r²SCAN+rVV10 with HSE06 band edges run on cubic Hg3S2Cl2(100)/cubic Si(100) heterointerface finished: valence offset (film less substrate) = -0.867 eV, conduction offset (film less substrate) = 1.09 eV
r²SCAN+rVV10 run on tetragonal Sr2ZnN2(001) on a cubic Ge(100) substrate finished: shortest distance across = 1.99 Å, interface dipole = -3.85 eV
r²SCAN+rVV10 run on Fm-3m TbAs(100) on P21/c HfO2(111) (remark: this method failed a lab check: work of separation) finished: work of separation = 1.08 J/m²
r²SCAN+rVV10 with HSE06 band edges run on VS2/MoSSe monolayer (S side down) contact (remark: this method failed a lab check: a barrier's change between two contacts, against spectra) finished: electron barrier = 1.11 eV, hole barrier = 0.839 eV
r²SCAN+rVV10 run on orthorhombic GeSe(100) on an orthorhombic BeSiN2(120) substrate finished: work of separation = 1.15 J/m², shortest distance across = 2.00 Å, interface dipole = -0.116 eV
r2SCAN run on rhombohedral Zn2InSbO6 (space group R3, rhombohedral) finished: formation energy = -1.7 eV per atom
r2SCAN run on Sr2PdO3 (space group Immm) finished: density = 6.05 g/cm³, energy above competing phases = -39 meV/atom, cohesive energy = 4.97 eV/atom [expt.: density 6.06 g/cm³ (X-ray density, X-ray powder diffraction)]
r²SCAN+rVV10 run on trigonal HfSe2(0001) on a rhombohedral GeSb2Te4(0001) substrate finished: work of separation = 0.260 J/m², shortest distance across = 3.64 Å, interface dipole = 0.425 eV